{"compound": "orthorhombic Sb2Se3", "space_group": "Pnma", "system": "Gd on Sb's site, on the 4c site with 6 Se neighbours at a mean 2.95 Å", "method": "HSE06 hybrid DFT", "remark": "a charge may not be stable; the carriers may be the host's own", "lowest stable charge [e]": -2}
{"compound": "cubic ordered AlSb0.75As0.25", "space_group": "P-43m, No. 215", "system": "Si_i defect, ordered phase of the alloy", "method": "HSE06 hybrid DFT", "remark": "a lower state may be missing; a charge may not be stable; a further charge may be stable; this method missed its lab check", "lowest stable charge [e]": -2}
{"compound": "Al7BN8", "space_group": "Cm", "system": "Ir on Al's site, an ordered alloy, on the 4b site with 4 N neighbours at a mean 1.90 Å", "method": "HSE06 hybrid DFT", "lowest stable charge [e]": -4}
{"compound": "2H-molybdenum disulfide", "space_group": "P6_3/mmc, No. 194", "system": "Pt_Mo defect", "method": "HSE06 hybrid DFT", "lowest stable charge [e]": -1}
{"compound": "tetragonal ordered Ga0.5Al0.5Sb", "space_group": "P-4m2, No. 115", "system": "Ru_Ga defect, ordered phase of the alloy", "method": "DD-RSH-CAM", "remark": "a charge may not be stable", "lowest stable charge [e]": -2}
{"compound": "LiNbO3-type lithium tantalate", "system": "Cu_Ta defect", "method": "HSE06 hybrid DFT", "remark": "a further charge may be stable; this method missed its lab check", "lowest stable charge [e]": -4}
{"compound": "1T-HfS2", "space_group": "P-3m1", "system": "K on Hf's site", "method": "HSE06 hybrid DFT", "remark": "a lower state may be missing", "lowest stable charge [e]": -3}
{"compound": "o-hafnium oxide", "space_group": "Pca2_1, No. 29", "system": "Ir_Hf defect", "method": "r²SCAN with HSE06 band edges", "lowest stable charge [e]": -5}
{"compound": "rhombohedral barium titanate", "space_group": "R3m, No. 160", "system": "Ru_Ti defect", "method": "HSE06 hybrid DFT", "lowest stable charge [e]": -2}
{"compound": "InAlP2", "space_group": "P-4m2", "system": "Sn on P's site", "method": "r²SCAN with HSE06 band edges", "remark": "this method missed its lab check", "lowest stable charge [e]": -1}
{"compound": "cubic ordered Ga0.75Al0.25P", "space_group": "P-43m, No. 215", "system": "Pt_Al defect, ordered phase of the alloy", "method": "DD-RSH-CAM", "remark": "a charge may not be stable", "lowest stable charge [e]": -3}
{"compound": "c-boron nitride", "system": "Pt_i defect", "method": "r²SCAN with HSE06 band edges", "remark": "a lower state may be missing; the guest may have taken a host atom's site; a further charge may be stable", "lowest stable charge [e]": -1}
{"compound": "tetragonal ordered Mg0.5Zn0.5Se", "space_group": "P-4m2, No. 115", "system": "Ir_Mg defect, ordered phase of the alloy", "method": "DD-RSH-CAM", "lowest stable charge [e]": -1}
{"compound": "ferroelectric LiNbO3", "space_group": "R3c", "system": "vanadium (V, which isn't a vacancy) on Nb's site", "method": "HSE06 hybrid DFT", "remark": "a charge may not be stable; a further charge may be stable; this method missed its lab check", "lowest stable charge [e]": -3}
{"compound": "cubic ordered Mg0.25Zn0.75Se", "space_group": "P-43m, No. 215", "system": "P_Mg defect, ordered phase of the alloy", "method": "DD-RSH-CAM", "remark": "a charge may not be stable; a further charge may be stable", "lowest stable charge [e]": -2}
{"compound": "YAG (YAG)", "space_group": "Ia-3d, No. 230", "system": "Ag_Y defect", "method": "r²SCAN with HSE06 band edges", "lowest stable charge [e]": -2}
{"compound": "monoclinic ordered Sc0.125Al0.875N", "space_group": "Cm, No. 8", "system": "Mo_i defect, ordered phase of the alloy", "method": "r²SCAN with HSE06 band edges", "remark": "a lower state may be missing; a charge may not be stable", "lowest stable charge [e]": -3}
{"compound": "m-zirconia", "system": "C_i defect", "method": "r²SCAN with HSE06 band edges", "remark": "a lower state may be missing; a further charge may be stable", "lowest stable charge [e]": -2}
{"compound": "rhombohedral LaAlO3", "space_group": "R-3c", "system": "Nb on La's site", "method": "HSE06 hybrid DFT", "remark": "a charge may not be stable", "lowest stable charge [e]": -2}